Simulation summary

With r2SCAN meta-GGA, we obtain for Ti2GaO (space group P63/mmc) a formation enthalpy of -1.60 eV/atom.
Calculations on Fe2CuCo2NiCdGa (space group Pmm2) ((3,3) superlattice) with DFT (PBEsol) yield a formation enthalpy of 0.04 eV/atom.
Calculations on Ga2Te3 (space group I41md) with r2SCAN meta-GGA yield a formation enthalpy of -0.39 eV/atom. In the lab, Ga2Te3 (F-43m) shows a formation enthalpy of -199 kJ/mol (298 K, calorimetry).
With RPA@r2SCAN, we obtain for KScO2 (space group P63/mmc) a formation enthalpy of -3.06 eV/atom.